Computed values

## sphalerite-type Al0.75Sc0.25N with 18.8% Ca occupancy of the cation sites and a compensating vacancy fraction of 6.25% on the N sites, stress-free, one quasi-random Al27Sc12Ca9N45 cell
r2SCAN meta-GGA results
remark: not checked against measurements
energy relative to the wurtzite phase: 97.5 meV per formula unit

## gas-phase reaction Ag(C5Me5) → Ag + C5Me5
r2SCAN-D4//PBE0-D3(BJ) results
remark: not checked against measurements
bond strength as the dissociation enthalpy at T = 298 K: 108.9 kJ mol⁻¹